DFT results

DFT-r2SCAN predicts that Sc2SiO4(CO3) (space group P-1) has an energy separation ΔE to the next valence band of 0.22 eV.